Within optB88-vdW//rev-vdW-DF2, CHCCHC(ads) → 2 CHC(ads) on Ir(100) (remark: the same calculation in rev-vdW-DF2 missed its lab check) is found to have a reaction barrier measured from the adsorbed reactant of 1.40 eV.

the reaction Ru(C2H5)Cp(CO)2* → Ru(C2H5)Cp(CO)* + CO* on Ru(10-11) was studied in rev-vdW-DF2 (remark: this method missed its lab check; the saddle is mainly another motion than the bond's breaking), where its reaction barrier measured from the adsorbed reactant equals 0.40 eV.

Within optB88-vdW//rev-vdW-DF2, the reaction Ni(CH2CHCH2)(Cp)* → Ni(CH2CHCH)(Cp)* + H* on Ni/Si-terminated NiSi(111) precovered with 2.6 H per nm² (1.16 nm² cell) (remark: the same calculation in rev-vdW-DF2 missed its lab check on clean surfaces' barriers; the layer rearranges into a higher form than its reference, and a lower one may exist; the surface itself rearranges) is found to have a reaction barrier measured from the adsorbed reactant of 1.30 eV.

the reaction Hf(N(CH3)2)3(NH2)(Cp)* → Hf(N(CH3)2)3Cp(NH)* + H* on Hf/N-terminated HfN(100) was studied in rev-vdW-DF2 (remark: this method missed its lab check; only an estimate, as no saddle converged), where its reaction barrier measured from the adsorbed reactant equals 1.06 eV.

Within RPBE//rev-vdW-DF2, the reaction Rh(CH3C(O)CHC(CH2)O)(acac)2* → Rh(acac)2* + CH3C(O)CHC(CH2)O* on Rh(111) precovered with 23.5 B per nm² (1.57 nm² cell, acac: acetylacetonate) (remark: the surface itself rearranges; the layer rearranges into a lower form than its reference; the layer has a lower arrangement that the search missed; counts from the reactant's rearranged layer; the search may have missed a lower arrangement of the layer) is found to have a reaction barrier measured from the adsorbed reactant of 0.34 eV.

the reaction Si2Cl6* → 2 SiCl3* on Co/Si-terminated CoSi(100) precovered with 1.3 iPr-amd per nm² (1.56 nm² cell, iPr-amd: N,N'-diisopropylacetamidinate) was studied in RPBE//rev-vdW-DF2 (remark: only an estimate, as no saddle converged; the reactant is unbound in this method, so this means little), where its reaction barrier measured from the adsorbed reactant equals 1.21 eV.

the reaction Cu(hfac)(cod)* → Cu(CF3C(O)CC(CF3)O)(cod)* + H* on Al/Cu-terminated η2-CuAl(001) (axes b < c < a) (cod: 1,5-cyclooctadiene, hfac: hexafluoroacetylacetonate) was studied in r²SCAN+rVV10//rev-vdW-DF2 (remark: the same calculation in rev-vdW-DF2 missed its lab check; an adsorbed state has a lower form, perhaps behind a barrier; it probably has a faster way to split), where its reaction barrier measured from the adsorbed reactant equals 2.48 eV.

the reaction Al(EtCp)Cl2* → AlCl2* + (EtCp)* on Al/Ir-terminated IrAl(110) was studied in optB88-vdW//rev-vdW-DF2 (remark: the same calculation in rev-vdW-DF2 missed its lab check; an adsorbate's ring lies on the surface, and has nearly left its metal), where its reaction barrier measured from the adsorbed reactant equals 0.56 eV.